{"compound": "Ba2TaSnO6", "space_group": "P4/mmm, #123", "system": "+3.6% biaxial strain in the (001) plane", "method": "rSCAN", "computed band gap [eV]": 0.00}
{"compound": "Pb2HfSnO6", "space_group": "P4/mmm, #123", "method": "HSE06@PBE", "computed direct band gap [eV]": 3.623}
{"compound": "H2Mg2SiO5", "space_group": "Imm2, #44", "method": "rev-vdW-DF2", "computed band gap [eV]": 4.29}
{"compound": "ZrSnSe4", "system": "sheet, +1.2% biaxial strain in its plane", "method": "PBEsol", "DOS within ~0.2 eV of E_F [states/eV per atom]": 0.205, "E_strain [meV/atom]": 2.491, "mean in-plane 2D stress (positive = tensile) [N/m]": 0.800}
{"compound": "WMo3S2Se6", "space_group": "P3m1, #156", "method": "GFN1-xTB (tight binding)", "remark": "doubtful: it relaxed to a cell whose proportions differ from the given one's by over 8%", "volume per atom [Å³ per atom]": 19.1}
{"compound": "RuV3O8", "space_group": "Cmmm", "method": "PET-OMat-S (machine-learned potential)", "remark": "doubtful: it relaxed to a cell whose proportions differ from the given one's by over 8%", "VRH shear modulus G [GPa]": 103.9, "aggregate Young's modulus Y (VRH) [GPa]": 270.0, "ν_H": 0.299, "longitudinal sound velocity v_l (polycrystalline) [km s⁻¹]": 8.466, "transverse acoustic velocity v_T in polycrystalline form [km s⁻¹]": 4.530, "elastic Debye temperature θ_D [K]": 689.3}
{"compound": "FeC2N2O2", "space_group": "C2/m", "method": "r2SCAN+rVV10", "largest atomic spin magnetic moment [μB]": 3.605}
{"compound": "InPO3", "space_group": "R3m, #160", "method": "rev-vdW-DF2", "ΔE_f [eV per atom]": -1.67}
{"compound": "SiSn", "space_group": "C2/c", "method": "PBE", "calculated density [g/cc]": 4.444, "average nearest-neighbor distance [Å]": 2.506, "lattice constant a [Å]": 8.580, "cell length b [Å]": 8.574, "cell parameter along the c axis [Å]": 7.291, "cell angle beta (conventional cell) [°]": 125.1}
{"compound": "Li2HfWS6", "space_group": "R3, #146", "method": "PBE", "direction-averaged hole mass m_h (harmonic mean) [m_e]": 0.967}
{"compound": "MgAlSi", "space_group": "P4/nmm, #129", "system": "on the lattice of NaAlSi", "method": "SevenNet-l3i5 (machine-learned potential)", "C11 [GPa]": 37.08, "C12 [GPa]": 19.22, "C13 [GPa]": 30.08, "C33 [GPa]": 49.67, "C44 [GPa]": -1.71}
{"compound": "TaAs", "space_group": "P-6m2, #187", "method": "optB88-vdW", "ΔE_f [eV per atom]": -0.48}